First-principles data

Mo2CoB2 (space group Immm), (100) surface, 11.0 Å film | PBEsol | electronic density of states near the Fermi level (within about 0.2 eV) 0.710 states/eV per atom
InSnBi, (100) film, about 9 Å thick, with Tl for the outermost In | vdW-DF | electronic density of states near the Fermi level (within about 0.2 eV) 0.539 states/eV per atom
Ti3MoRuCo (space group P4mm), neutral Ru vacancy, 24-atom cell, from the pure elements | WC (remark: doubtful: it includes the strain energy of another functional's geometry) | defect formation energy 3.23 eV
tetragonal AuIrSr4 (space group P4/mmm), (101) surface, 4.2 Å thin film | r2SCAN | surface energy 0.46 J m⁻²
monoclinic GaBiO3 (space group P2_1/c), (001) surface, 15.1 Å thin film | HISS+SOC | CBM depth below vacuum 2.51 eV
monoclinic Cu6AgAlCo6 (space group Pm) | r2SCAN | computed bandgap energy 0.00 eV
tetragonal Pd2Pt3Co5 (space group P4/mmm) | PBEsol+DMFT | largest paramagnetic-state d-shell local moment at long times 1.797 μ_B | maximum instantaneous local moment of a d shell 1.937 μ_B
MnScSi, thin film exposing the (100) face, ca. 8 Å thick, in the ordered crystal's own setting | r2SCAN (remark: doubtful) | work function 3.81 eV